Computed values

| compound | space group | method | remark | E_f [eV atom⁻¹] |
|---|---|---|---|---|
| MgV₂O₄ | P3m1 | r²SCAN+rVV10 | - | -2.78 |
| ScSb₃Se₄Te₂ | Cm | DFT-r2SCAN | doubtful: it includes the strain energy of another functional's geometry | -0.64 |
| Mg₃V₂O₈ | R-3m | MS2 | doubtful: it includes the strain energy of another functional's geometry | -2.69 |
| In₄AlGaF₁₂ | C2/m | DFT-r2SCAN | - | -2.75 |
| Ag₄SbSe₄ | C2/m | DFT (LDA) | doubtful: it includes the strain energy of another functional's geometry | 0.00 |
| LaRhNiGa₂ | P4/nmm | BEEF-vdW | doubtful: it includes the strain energy of another functional's geometry | -0.70 |
| Ti₄Ni₅Ag₃Al₄ | P-43m | SevenNet-0 (machine-learned potential) | - | -0.37 |
| V₅Rh₄Pd | P4/mmm | LAK | doubtful: it includes the strain energy of another functional's geometry | -0.29 |
| Hf₂ZrO | C2 | BLYP | doubtful: it includes the strain energy of another functional's geometry | -1.36 |
| Pd3In2Sb | Cmcm | DFT-PBEsol | - | -0.47 |
| TiAuAl2 | P4/mmm | MS2 | - | -0.55 |
| BaMgCu | P4/nmm | DFT-r2SCAN | - | -0.01 |
| calcite-type InBO₃ | R-3c | MACE-MPA-0 (machine-learned potential) | - | -2.21 |
| Mo₂RhNi | I4/mmm | MACE-MPA-0 (machine-learned potential) | - | -0.09 |
| Ca₆HfSe₅S₃ | Fmm2 | DFT-HSE06 | - | -2.11 |
| Pd₇In | I4/mmm | DFT-HSE06 | doubtful: it includes the strain energy of another functional's geometry | -0.33 |